rock-salt MgO with 2 Ga on Mg sites and 1 Mg vacancy in a 16-formula-unit supercell, zero-stress geometry in I4/mmm, lowest-energy atomic arrangement found, axes chosen so that apc ≤ bpc ≤ cpc by PBEsol on r2SCAN+rVV10 geometries (remark: this method missed its lab check) => optical dielectric constant ε_opt (E ∥ a) 3.29, optical dielectric constant along the b axis 3.29, optical dielectric constant along the c axis 3.35
8-formula-unit PbTiO3 perovskite supercell with 6 Zr substituted for Ti, unstressed Cc phase, one quasi-random configuration, a ≤ b ≤ c in the pseudocubic frame by PBEsol on r2SCAN+rVV10 geometries (remark: this method missed its lab check) => optical dielectric constant ε_opt (E ∥ a) 6.53, optical dielectric constant along the b axis 6.53, optical dielectric constant along the c axis 6.41
rock-salt ZnO with 1 Be for Zn in 16 formula units, stress-free, space group R3m, pseudocubic axes a ≤ b ≤ c by PBEsol on r2SCAN+rVV10 geometries (remark: this method missed its lab check) => optical dielectric constant ε_opt (E ∥ a) 5.22, optical dielectric constant along the b axis 5.22, optical dielectric constant along the c axis 5.22
Ba5Ti4O13 member of the Ruddlesden-Popper homologous series, stress-free, space group Fmm2, the ideal Ruddlesden-Popper cell's axes a ≤ b by PBEsol on r2SCAN+rVV10 geometries (remark: this method missed its lab check) => optical dielectric constant ε_opt (E ∥ a) 5.63, optical dielectric constant along the b axis 5.63, optical dielectric constant along the c axis 5.76
Ba-alloyed rock-salt CaO containing 2 Ba in place of Ca per 16 formula units, one quasi-random cell, stress-free, space group Fmmm, pseudocubic axes a ≤ b ≤ c by LDA (remark: the same calculation in PBEsol on the r2SCAN+rVV10 structure missed its lab check) => optical dielectric constant ε_opt (E ∥ a) 3.98, optical dielectric constant along the b axis 3.98, optical dielectric constant along the c axis 3.98
KNbO3 in its perovskite form, -2% biaxial strain in the (110) film plane, Amm2 symmetry, axes of the pseudocubic cell with a ≤ b by LDA (remark: the same calculation in PBEsol on the r2SCAN+rVV10 structure missed its lab check) => optical dielectric constant ε_opt (E ∥ a) 5.60, optical dielectric constant along the b axis 5.60, optical dielectric constant along the c axis 6.04
BaTiO3 (perovskite, 8 f.u. cell, 4 Sr in place of Ba, 4 Hf in place of Ti), stress-free P1 structure, one SQS configuration, axes of the pseudocubic cell with a ≤ b ≤ c by PBEsol on r2SCAN+rVV10 geometries (remark: this method missed its lab check) => optical dielectric constant ε_opt (E ∥ a) 5.18, optical dielectric constant along the b axis 5.16, optical dielectric constant along the c axis 5.17
Mg-alloyed rock-salt CaO containing 1 Mg in place of Ca per 16 formula units, Im-3m, σij = 0, pseudocubic apc ≤ bpc ≤ cpc by PBEsol on r2SCAN+rVV10 geometries (remark: this method missed its lab check) => optical dielectric constant ε_opt (E ∥ a) 3.84, optical dielectric constant along the b axis 3.84, optical dielectric constant along the c axis 3.84
TiO2:Zn,Ta (rutile, 4 Zn_Ti + 8 Ta_Ti in 12 f.u.), lowest-energy configuration found, zero stress, space group P42/mnm, axes of the ideal rutile cell with a ≤ b by PBEsol on r2SCAN+rVV10 geometries (remark: this method missed its lab check) => optical dielectric constant ε_opt (E ∥ a) 5.52, optical dielectric constant along the b axis 5.52, optical dielectric constant along the c axis 5.92
8-formula-unit perovskite BaZrO3 cell containing 2 H in interstitial positions and 1 vacant Ba site, lowest-energy arrangement found, fully relaxed cell, space group Pmm2, pseudocubic a ≤ b ≤ c by LDA (remark: the same calculation in PBEsol on the r2SCAN+rVV10 structure missed its lab check) => optical dielectric constant ε_opt (E ∥ a) 4.80, optical dielectric constant along the b axis 4.82, optical dielectric constant along the c axis 4.59
rocksalt MgO with 2 Ti_Mg and 4 Li_Mg per 16 f.u., zero-stress geometry in C2/m, lowest-energy atomic arrangement found, axes chosen so that apc ≤ bpc ≤ cpc by PBEsol (remark: the same calculation in PBEsol on the r2SCAN+rVV10 structure missed its lab check) => optical dielectric constant ε_opt (E ∥ a) 3.70, optical dielectric constant along the b axis 3.70, optical dielectric constant along the c axis 3.73
Be-alloyed rock-salt SrO containing 2 Be in place of Sr per 16 formula units, 1 SQS cell, unstressed, sp. gr. P-1, apc ≤ bpc ≤ cpc by PBEsol on r2SCAN+rVV10 geometries (remark: this method missed its lab check) => optical dielectric constant ε_opt (E ∥ a) 3.70, optical dielectric constant along the b axis 3.70, optical dielectric constant along the c axis 3.68